m-ZrO2, vacancy–strontium complex (V_O–Sr_Zr), charge -1, spin 1/2, on the O site with 3 Zr at a mean 2.09 Å, about C1 symmetry, nucleus: Sr with 6 O at 2.29 to 2.53 Å, part of the defect, 3.78 Å from the atom with the most spin | HSE06 | f component of the site's PAW-sphere spin magnetisation 0.002 electrons